Computed values

Task: estimate the r²SCAN+SOC result for the (110) Ru4WTi5 surface in P4/mmm, No. 123 (8.6-Å-thick slab).
Answer: density of states within about 0.2 eV of the Fermi level 0.819 states/eV per atom

Task: estimate the DFT (PBEsol) result for VTi3C2N2 in C2/m, No. 12.
Answer: density of states within about 0.2 eV of the Fermi level 0.453 states/eV per atom, shear modulus (Hill average) 209.1 GPa, Young's modulus (Hill average) 507.5 GPa, Poisson's ratio (Hill average) 0.213, longitudinal speed of sound in a polycrystal 10.23 km/s and transverse speed of sound in a polycrystal 6.173 km/s